Calculated properties

crystal & space group & case & method & remark & result \\
\hline
clean (110) surface of InAs & - & surface In atom (bonded to 3 As; 0.7 Å below the surface's top heavy atom; one of 6 alike) & r2SCAN+rVV10 & - & bond length In-As 2.61 Å \\
β-Si3N4(0001) with 6.0 OH and 6.0 NH per nm² & - & (dimethylamino)trimethylsilane adsorbed, 1.50 nm² cell, gas at 10 Pa & transition-state theory on ωB97M-V//r2SCAN+rVV10 & not checked against measurements; the slab has a lower form & log10 of the equilibrium fractional coverage by the intact molecule, ignoring reactions (250 °C) -5.5 \\
subsurface interstitial O under the stepped Ru(10-15) surface & - & 1.0 O atoms/nm², most stable site 2.15 to 4.3 Å deep & rev-vdW-DF2 & this method missed its lab check on pure metals & absorption energy (O taken from gaseous H2O minus H2, negative if exothermic) 3.18 eV; energy relative to O on the surface 4.03 eV \\
amorphous InGaZnO4 of low density (5.53 g/cm³) & - & O atom (neighbours Zn at 1.88 Å (which has 4 O), In at 2.07 Å (4 O), In at 2.18 Å (5 O); 3.01 Å from the defect) at an O vacancy holding one H (charge 0; as H on metal; the missing O was bonded to 4 In; nearest metals In at 2.1 Å, In at 2.2 Å, In at 2.6 Å, In at 2.7 Å and Ga at 3.6 Å) & HSE06 on r2SCAN geometries & not checked against measurements; a learned potential made the glass; this form is never the stable one in HSE06 & isotropic ¹⁷O hyperfine coupling -26.7 MHz; principal ¹⁷O hyperfine value (smallest in size) -16.0 MHz; principal ¹⁷O hyperfine value (middle in size) -16.4 MHz; principal ¹⁷O hyperfine value (largest in size) -47.8 MHz \\
the second transition state in the aqueous oxidation of the Si-H bond of SiH2(GeH3)-H (a cluster model of SiGe) by HO2⁻ & - & 3 further explicit waters, etchant at 1 mol/L, multistep oxidation; at this point: H-O forms, Si-H breaks, O-O breaks and H transfer & ωB97M-V/SMD//B3LYP-D4 & probably too high, as this functional overestimates saddles with a long O-O bond & Si-H Wiberg bond order (bond to the leaving group) 0.52; intrinsic atomic orbital charge on the central Si 0.69 e; intrinsic atomic orbital charge on the leaving H -0.18 e \\
monoclinic (P21/c) ZrO2 with Zn on 3.12% of the cation sites and Mo on 3.12% of the cation sites & - & stress-free, one quasi-random Zr30ZnMoO64 cell & r2SCAN+rVV10 & not checked against measurements & mean optical permittivity 5.01 \\
Ge–Ge oxidation in Ge(GeH$_3$)(OH)$_2$–GeH$_3$ (Ge cluster model) by CH3CO3H(aq) & - & 3 further explicit waters, etchant at 1 mol/L, multistep oxidation & PBE0-D3(BJ)/SMD//B3LYP-D4 & this method missed its lab check; ωB97M-V's barriers for Ge and SiGe are far above those from measured etch rates & Gibbs energy barrier at 25 °C (largest rise from the reactants or any minimum reached first) 96.0 kJ/mol; log10 of the Eyring rate per bond in s⁻¹ (25 °C, 1 mol/L of etchant) -4.0 \\
amorphous phase of In-Ga-Zn-O with 1:3:2 cation stoichiometry & - & H atom (of a hydroxyl; nearest O at 0.969 and 2.18 Å; its O has Zn at 1.99 Å (which has 5 O), Zn at 2.01 Å (4 O)) at interstitial H (charge -1; as a hydroxyl; nearest metals Zn at 2.4 Å, Zn at 2.5 Å, Zn at 2.8 Å, In at 2.9 Å and Ga at 2.9 Å) & HSE06 on r2SCAN geometries & such values missed their lab check, which had only other elements; a learned potential made the glass; metals trap two of the electrons, and in HSE06 such forms are almost never as stable as charge +1 & quadrupole coupling C_Q of ²H 0.296 MHz; field-gradient asymmetry η 0.01 \\
Cu_5 cluster on the clean RuAl(110) surface & - & lowest heaped or upright form & DFT (PBEsol) & - & shortest Cu-Cu distance within the cluster 2.38 Å; shortest distance to a surface Al atom 2.42 Å; net Bader charge on the cluster -0.78 e; net Hirshfeld spin moment on the cluster 0.0 μB; adhesion energy against the free cluster frozen in this shape (positive if bound) 9.72 eV \\
initially bare anatase TiO2(101), after adsorbing 0.9 HCl per nm² & - & 1.16 nm² cell & r2SCAN+rVV10 & - & number of broken back bonds in the cell 0.0 \\
Sc(CH$_3$)Cl$_2$ adsorbed on Al$_3$Sc(111) exposing both Al and Sc atoms & - & - & r2SCAN+rVV10//rev-vdW-DF2 & the same calculation in rev-vdW-DF2 missed its lab check & formation energy (against Sc(s), CH4(g), HCl(g) and H2(g)) -4.96 eV \\
the gas-phase ion-pair formation e⁻ + ZnEtBr → ZnBr⁻ + C2H5⁺ + e⁻ & - & - & PBE0-D3(BJ)//ωB97X-D3(BJ) & not checked against measurements & thermochemical threshold energy at 0 K 8.79 eV \\
Pt$_5$Bi$_8$I$_3$ & C2/m & r2SCAN structure, axes b < c < a & r2SCAN + Boltzmann transport with a constant relaxation time & this method missed its lab check on Hall coefficients for a constant mean free path; without dispersion, so weakly bound layers or chains may lie too far apart; so anisotropic that a polycrystal's value can lie far from the mean & ordinary weak-field Hall coefficient at 295 K (negative if electron-like) (averaged over directions) 10.6 ×10⁻¹⁰ m³/C \\
reaction CuCl* → Cu* + Cl* on Al-terminated θ-CuAl2(001) precovered with 2.7 Al per nm² & - & 1.46 nm² cell & optB88-vdW//rev-vdW-DF2 & this method puts whole depositions too far uphill; the surface itself rearranges; an adsorbed state may be short-lived & reaction energy (each species adsorbed separately) -0.34 eV \\
dissociative electron capture by gaseous GeHCl$_2$ to give GeCl$_2$⁻ and atomic hydrogen & - & - & ωB97M-V//ωB97X-D3(BJ) & not checked against measurements & thermochemical threshold energy at 0 K -0.19 eV \\
loss of Cl⁻ from gaseous CrCl$_2$⁻ to give CrCl & - & - & ωB97M-V//ωB97X-D3(BJ) & not checked against measurements & dissociation energy at 0 K 2.76 eV \\
amorphous HfO$_2$ with F (rearranged, 5.0 HF adsorbed per nm²) & - & removal of one surface atom as H2O(g), 1.20 nm² cell & r2SCAN+rVV10 & not checked against measurements; a rebuilt layer, which a real surface needn't reach; an upper bound; one patch of a glass that a learned potential made & removal energy (at the easiest site found, with any ligands taken from the surface) 1.06 eV \\
reaction chain-C6* → 2 CCC* on Si-terminated C54-TiSi2(111) & - & chain-C6: a chain of bare carbon atoms & harmonic transition-state theory on RPBE//rev-vdW-DF2 & the surface itself rearranges; a much lower path may exist & log10 of the forward rate constant in s⁻¹ (200 °C) -4.8; log10 of the forward rate constant in s⁻¹ (300 °C) -1.5; log10 of the forward rate constant in s⁻¹ (400 °C) 0.8; log10 of the backward rate constant in s⁻¹ (300 °C, per site at unit coverages) 0.6 \\
Si2N2O & Cmc21 & vacancy of O next to interstitial H, charge +1, Cs symmetry & HSE06 at r2SCAN's lattice & the H fills the vacancy & mean distance from H to 2 Si neighbours (for the defect's H) 1.707 Å \\
the L12 Al3Sc(111) / 7 atomic planes of N-terminated rock-salt TaN(111) / L12 Al3Sc(111) junction & - & listed from the bottom up, matched at 4:13:4 surface cells, strained by up to 2.1%, each crystal's close-packed rows turned from the last one's by 14° then 14°, the two leads aligned & LAK + Landauer transport & the same calculation in r2SCAN missed its lab check on sharp joins of pure metals; an idealized interface & specific resistance 11.9 fΩ m²; mean electron reflection probability 86.5 %; Landauer conductance per area 0.07269 ×10¹⁵ S/m² \\
SiOₓ (amorphous, x = 1.75, cell formula Si$_{40}$O$_{70}$) & - & reaction Si-O + NH3 → Si-NH2 + H-O of one molecule with one Si-O bond, at one 1.63 Å bond picked for a low transition state, with the attacked Si bonded to 4 O, and the leaving O to 2 Si at an angle of 140° to the bond & r2SCAN+rVV10 & not checked against measurements; the glass is a bond-switching model & energy of the molecule beside the bond before it reacts (relative to the free gas and the empty glass) -0.62 eV \\
amorphous SiO2 with 4.1 OH per nm² & - & band of the Si-O stretch of O bonded to Hf and Si (mixed with the antisymmetric Hf-O stretch of O bonded to Hf and Si; Si-O stretch of OH bonded to Si; the lower in wavenumber of 2 such; one mode per cell) at the reacting site after the step O-H* + O-HfCl3* → (O)2HfCl2* + HCl (earlier: HfCl4 binds at O-H and loses Cl as HCl), 1.5 nm² cell & r2SCAN+rVV10 & not checked against measurements; one small patch, and a learned potential made the glass; the product may have lower forms & infrared intensity (per cell, field normal to the surface) 2.0 km/mol \\
SrF2(111) & - & reaction Sr* + 2 F* + H2(g) → Sr vacancy + SrHF(g) + HF(g) at a top Sr atom (originally bonded to 7 F), 1.29 nm² cell & rev-vdW-DF2//r2SCAN+rVV10 & r2SCAN+rVV10 missed its lab check on which materials etch & overall reaction energy per atom removed 8.43 eV \\
gaseous RuMeF2⁻ & - & triplet, anion of: difluoro(methyl)ruthenium & ωB97X-D3(BJ) & - & Ru-C distance 2.022 Å; Ru-F distance (center to ligand) 1.940 Å; smallest C-Ru-F angle 94 degrees; largest C-Ru-F angle 99 degrees; F-Ru-F angle 167 degrees \\
PtAl2 & Fm-3m & jump of one host Pt atom into a neighboring Pt vacancy, 4.18 Å jump with fractional vector 0, 0.5, 0.5 & PBEsol + a wind-force scattering model & the same calculation in r2SCAN missed its lab check; its sign is often wrong in transition metals; the jump passes through an intermediate minimum & electron-wind coefficient K, the wind's effective charge times the resistivity (negative if pushed along the electron flow) (current along the jump) -329 μΩ cm \\
the gas-phase reaction TaCl4(NC4H8) → TaCl4 + NC4H8 & - & NC4H8: pyrrolidino & a collision-limit estimate on ωB97M(2)//PBE0-D3(BJ) & not checked against measurements & log10 of an upper bound on the high-pressure rate constant in s⁻¹ (200 °C) -16.4; log10 of an upper bound on the high-pressure rate constant in s⁻¹ (300 °C) -10.0; log10 of an upper bound on the high-pressure rate constant in s⁻¹ (400 °C) -5.6 \\
the reaction Ti(NH3)Cp2* → TiCp2* + NH3* on N/Ti-terminated TiN(100) & - & - & rev-vdW-DF2 & this method missed its lab check; the barrier may be far too high, as the path may not begin at the reactant's lowest pose & activation barrier from the adsorbed reactant 0.82 eV \\
wurtzite aluminum nitride & P6$_3$mc & S$_\text{i}$ diffusion, path: the lowest for long-range travel, charge 0 & DFT (r2SCAN) & not checked against measurements & lowest principal value of the saddle's elastic dipole less the ground state's orientation average (positive if it expands the crystal) -4.7 eV; middle principal value of the saddle's elastic dipole less the ground state's orientation average (positive if it expands the crystal) -2.2 eV; highest principal value of the saddle's elastic dipole less the ground state's orientation average (positive if it expands the crystal) 10.1 eV \\
solid In2(dmap)2(Me)4 & - & molecular crystal, space group P21/c, 4 formula units per primitive cell, an ordered model of a disordered crystal & rev-vdW-DF2 & - & shortest intermolecular In-C contact 4.11 Å \\
polar orthorhombic (Pca21) HfO2 with Y on 6.25% of the cation sites and Ta on 6.25% of the cation sites & - & (001) film at 0% biaxial strain, one quasi-random Hf28Y2Ta2O64 cell & DFT (r2SCAN) & not checked against measurements & lattice constant a 5.255 Å; lattice constant b 5.042 Å; lattice constant c 5.071 Å \\
third transition state in the aqueous cleavage of the Si-Si bond of SiH2(OH)-SiH2CH3 (a cluster model of carbon-doped silicon) by F⁻ & - & 3 further explicit waters, etchant at 1 mol/L, associative path; at this point: 2 H transfers & B3LYP-D4/C-PCM & - & Si-Si distance (bond to the leaving group) 4.162 Å; magnitude of the imaginary frequency 915 cm-1 \\
a shorted capacitor of tetragonal (P4mm) BaTiO3 (001) between O-ended RuO2(110) electrodes & - & 11 cation planes thick, ending in BaO, rutile RuO2 strained to fit the film, single domain & TASK on r2SCAN+rVV10 geometries & the same calculation in r2SCAN+rVV10 missed its lab check; an interface reacted; sensitive to spin; includes any change in the interface's bonding & change in the electron barrier on polarization switching (pointing away from the electrode minus toward it) 0.11 eV \\